Calculated properties

r²SCAN+rVV10 run on NaPaSSe2 in Cmcm, #63 finished: energy above the ground-state hull = 42 meV per atom, E_coh = 4.85 eV per atom, density ρ = 5.65 g/cc, DFT+SOC formation energy = -1.569 eV per atom
r2SCAN meta-GGA run on Ag2BiSbSe4 in Imma, #74 finished: conduction-band effective mass = 0.24 m₀
r2SCAN meta-GGA run on scandium zirconium tin carbide ScZrSnC in P6_3mc, #186 finished: Sc 3d orbital occupancy per atom = 1.8, barycentre of the filled part of the Sc 3d band referenced to the Fermi energy = -2.19 eV, Zr 4d orbital occupancy per atom = 2.9, Sn 5s orbital occupancy per atom = 1.5, barycentre of the filled part of the Sn 5s band referenced to the Fermi energy = -7.30 eV, Sn 5p orbital occupancy per atom = 2.8
r2SCAN meta-GGA run on strontium scandium oxide Sr2Sc2O5 in C2/m, #12 finished: valence-band separation E_v1 − E_v2 = 0.22 eV
r²SCAN+rVV10 shifted to the HSE06 gap run on barium strontium arsenide BaSrAs2 in P-62m, #189 finished: refractive index for 589 nm light polarised normal to the c axis = 2.89, c-axis refractive index at 589 nm = 4.56
r2SCAN meta-GGA run on TiAuGa2 in Cmcm finished: Ga 4p orbital occupancy per atom = 2.3, barycentre of the filled part of the Ga 4p band referenced to the Fermi energy = -3.98 eV
r2SCAN meta-GGA run on La-Co-Ir compound La12Co2Ir5 in C2/m, #12, iridium-193 Mössbauer spectra finished: ⟨δ⟩ relative to Ir metal = 3.04 mm/s
r²SCAN+rVV10 shifted to the HSE06 gap run on Sr-Zn-Bi compound Sr2ZnBi2 in Cmc2_1, #36 finished: RI at 589 nm (along a) = 4.39, n_b(589 nm) = 4.24, c-axis refractive index at 589 nm = 4.29